F at an interstitial site in amorphous In-Zn oxide (In:Zn = 1:2 at. ratio), site occupied as fluoride at defect charge -1, Zn cations 2.02, 2.13 and 2.48 Å from F, electron chemical potential at the CBM, ½F₂ reference state by DFT (r2SCAN) (remark: a learned potential made the glass; not checked against measurements; one site in one model) => formation energy (charge -1) -3.03 eV
intermediate of the gas-phase reaction Si(OCH3)3(CH2CH2CH3) + Si(NH2)4 → Si(NH2)(OCH3)2(CH2CH2CH3) + Si(NH2)3(OCH3), singlet, with both the old and the new bonds; second reactant: a molecular model of an amino group; surface modeled: silicon nitride by r2SCAN-D4//ωB97X-D3(BJ) (remark: not checked against measurements) => enthalpy at 298 K relative to the separated reactants 44.4 kJ/mol
monoclinic HfO₂, N in an interstitial position, N↑ − N↓ equivalent to 1 μB at q = 0 and 0 μB at q = -1 by DD-r2SCAN => transition level above valence band (0/-1) 3.11 eV, transition level below conduction band (0/-1) 3.47 eV
Ti(CH₃)₂Cl₂* + H* → Ti(CH₃)Cl₂* + CH₄* on Al-terminated Al₃Ti(110) by harmonic transition-state theory on rev-vdW-DF2 (remark: this method missed its lab check on barriers) => log10 of the forward rate constant in s⁻¹ (200 °C, per site at unit coverages) 3.0, log10 of the forward rate constant in s⁻¹ (300 °C, per site at unit coverages) 4.8, log10 of the forward rate constant in s⁻¹ (400 °C, per site at unit coverages) 6.1, log10 of the backward rate constant in s⁻¹ (300 °C, per site at unit coverages) 0.6
a 5-atom Ta cluster on Al(111), unreacted with the surface by DFT (PBEsol) (remark: the same calculation in r2SCAN+rVV10 missed its lab check; a larger cell may hold a lower, longer shape; rests on an intact structure that is metastable against reacting with the surface) => energy of the heaped or upright form less the flat-lying form 0.03 eV
vacancy-compensated Ga-doped Pca2₁ ZrO₂, Ga on 6.25% of cation sites and vacancies on 1.56% of O sites, (111) film, -1% epitaxial strain, one Zr₃₀Ga₂O₆₃ SQS supercell by DFT (LDA) (remark: not checked against measurements; the polar phase is strongly distorted) => lattice constant a 5.184 Å, lattice constant b 5.004 Å, lattice constant c 5.023 Å
one Ni atom on free-standing monolayer 1H-MoS2 with two S vacancies, one in each face and as close as they can be by r2SCAN+rVV10 (remark: this method missed its lab check) => binding energy (at its deepest site, against the free atom, positive if bound) 3.95 eV, energy relative to bulk Ni (at its deepest site) 0.90 eV, energy relative to an adatom on the pristine sheet (at its deepest site) -0.67 eV
amorphous SiCN:H dielectric whose H atomic fraction is 39% (represented by Si₃₆N₂₂C₂₈H₅₄), reaction Si-C + H2O → Si-OH + H-C of one molecule with one Si-C bond, at one 1.91 Å bond picked for a low transition state, with the attacked Si bonded to 1 N and 3 C, and the leaving C to 4 Si at angles of 99°, 102° and 108° to the bond, before the molecule comes by r2SCAN+rVV10 (remark: the glass is a bond-switching model) => Bader charge of the attacked Si 2.85 e, Bader charge of the leaving C -2.76 e
gas-phase reaction ZrBr4 → ZrBr3 + Br by a collision-limit estimate on r2SCAN-D4//PBE0-D3(BJ) with Lindemann falloff (remark: not checked against measurements) => log10 of an upper bound on the rate constant in s⁻¹ (300 °C, in 100 Pa of N2) -20.7
aqueous cleavage of the Si-O bond of Si(C3H7)(OH)2-OSiH3 (a cluster model of a low-k film or a silane's monolayer) by OH⁻, associative pathway, 3 additional explicit waters, etchant concentration 1 mol/L by ωB97M-V/SMD//B3LYP-D4 (remark: this method missed its lab check) => gas-phase electronic part of the Gibbs energy barrier at 25 °C 29.3 kJ/mol, continuum solvation part of the Gibbs energy barrier at 25 °C 22.9 kJ/mol, zero-point part of the Gibbs energy barrier at 25 °C 1.3 kJ/mol, thermal enthalpy part of the Gibbs energy barrier at 25 °C -5.1 kJ/mol, entropic (-TΔS) part of the Gibbs energy barrier at 25 °C 11.9 kJ/mol
gaseous HfCl2(OH)⁻, singlet, anion of: dichloro(hydroxo)hafnium by ωB97X-D3(BJ) => Hf-Cl distance (center to ligand) 2.406 Å, Hf-O distance 1.960 Å, Cl-Hf-Cl angle 129 degrees, Cl-Hf-O angle 115 degrees
NiSi₂ in Fm-3m, No. 225, freestanding 0.45 nm (100) film, thickness 3 atomic layers, two Si-terminated surfaces, T = 300 K, I ∥ [011] by PBEsol on rescaled r2SCAN geometries (remark: not checked against measurements) => ballistic conductance per width 8.85 G₀/nm, ballistic conductance per cross-sectional area 1.53 ×10¹⁵ S/m², ratio to the bulk's ballistic conductance per area 2.61, ratio to the bulk's conductivity (at the same constant relaxation time) 3.54